Calculated properties

| formula | space group | system | method | remark | result |
|---|---|---|---|---|---|
| rhombohedral SrZn₂In | R3m | neutral missing Zn atom (v_{Zn}) (6-fold site), 32 atoms per supercell, pure elements as reference | HSE06 hybrid DFT | doubtful: it includes the strain energy of another functional's geometry | energy of formation 0.82 eV |
| monoclinic LaY₅C₃Se₃ | Cm | - | vdW-DF3-opt1 | - | formation energy from the elements -1.25 eV per atom |
| monoclinic Ta₂W₃S₅Se₅ | Cm | neutral missing S atom (v_{S}) (site 2 of 5), 30 atoms per supercell | HSE06+D3(BJ) | - | DOS near EF (about ±0.4 eV) 0.187 states/eV per atom |
| orthorhombic WMo₁₅ | Cmmm | - | r²SCAN+SOC | - | DOS near EF (about ±0.4 eV) 0.593 states/eV per atom |
| tetragonal Sr₄Ni₂Pt₆Si₇Ge | I4̄2m | - | r2SCAN meta-GGA | - | formation energy from the elements -0.86 eV per atom |
| monoclinic InGa₅Bi₆ | C2/m | - | MACE-MPA-0 (machine-learned potential) | - | highest Gamma-point phonon wavenumber of the calculated cell 86.42 cm-1 |
| orthorhombic MgLaPtIn₃ | Pmma | - | MACE-MPA-0 (machine-learned potential) | - | volume per atom 23.7 Å³/atom |
| Au7Bi | Fm-3m | Sb substituting for Bi, 1 in 4 | r2SCAN meta-GGA | - | lattice parameter along the a axis 8.448 angstrom; average nearest-neighbor distance at the 12-coordinate dopant site 2.956 angstrom; change in average atomic volume -0.722 % |
| tetragonal ScRhPtIn (1 0 0) | I4̄m2 | 8.5 Å thick layer | GGA-PBEsol | - | WF 4.07 eV |
| orthorhombic Mo₄NiCuAl₁₀ | Pmmm | neutral missing Mo atom (v_{Mo}) (site 1 of 3), 32 atoms per supercell, pure elements as reference | optPBE-vdW | doubtful: it includes the strain energy of another functional's geometry | energy of formation 1.59 eV |
| orthorhombic Zr₃NbN₃ | Cmcm | - | GGA-PBEsol | without LO-TO splitting | top zone-centre optical mode 568 cm-1 |
| YGe2TaO8 | I-4m2 | neutral Ge vacancy (site 2 of 2), 36-atom cell | HSE06@PBE | - | calculated largest eigenvalue gap in the neighborhood of the Fermi level 2.570 eV; calculated energy of the lowest unoccupied state relative to the highest occupied state 1.999 eV; total magnetic moment per cell 4 Bohr magnetons; largest local magnetic moment (spin contribution) 0.448 Bohr magnetons |
| orthorhombic Ti₅VGa₆ (0 0 1) | Immm | 11.7 Å thick layer | r²SCAN+D3(BJ)-ATM | - | DOS near EF (about ±0.2 eV) 0.679 states/eV per atom |
| Ta5Ga2C3 | R-3m | Cl substituting for C (site 2 of 2), 16.7% Cl | optB86b-vdW | - | DOS near EF (about ±0.4 eV) 0.372 states/eV per atom |
| Pd₄Au₅ | - | (100) surface slab, thickness ≈ 8 Å, indexed as {110} in the underlying cubic cell, Ag substituted for the outermost Au | HSE06 hybrid DFT | - | calculated band-gap energy 0.00 eV |
| In2PAs | Cm | Se substituting for P (site 1 of 4), 1 in 8 | r²SCAN+D4 | - | calculated largest eigenvalue gap in the neighborhood of the Fermi level 0.409 eV; calculated energy of the lowest unoccupied state relative to the highest occupied state 0.000 eV |
| cubic Zn₃PbS₄ | Pm3̄m | - | HSE06 hybrid DFT | - | calculated band-gap energy 0.00 eV |
| WRh2Cu | I4/mmm | (100) surface, 3.9 Å film | WC | - | WF 4.95 eV |
| monoclinic Rb₂CaZn₂Se₄ (0 1 0) | C2/m | 6.2 Å thick layer | HSE06 hybrid DFT | - | mean nearest-neighbor separation 2.648 angstrom; separation of the film's two opposite outermost atomic planes 4.391 angstrom; minimum distance between any two atoms 2.247 angstrom |
| tetragonal BaAgSeF (1 0 0) | P4/nmm | 8.6 Å thick layer | optB88-vdW | - | calculated band-gap energy 1.10 eV |
| ScCuO2 | - | (11-20) film, about 10 Å thick | DFT-LDA | - | ionization potential (IP) 4.67 eV |
| tetragonal LiAgAl₂Se₄ | I4̄2m | neutral missing Al atom (v_{Al}), 40 atoms per supercell | GGA-PBEsol | doubtful: the moment doesn't fit the electron count, so bands are partly filled on this k-mesh | total magnetic moment per cell 0.582 Bohr magnetons; largest local magnetic moment (spin contribution) 0.046 Bohr magnetons |
| Cs3Li3As2 | R-3m | Pb substituting for Li, 1 in 12 | DD-r²SCANH | doubtful | calculated largest eigenvalue gap in the neighborhood of the Fermi level 1.341 eV |
| tetragonal double perovskite Sr₂ZnWO₆ (1 0 0) | - | 11.1 Å thick layer | vdW-DF3-opt1 | doubtful: it includes the strain energy of another functional's geometry | surface energy 1.31 J m⁻² |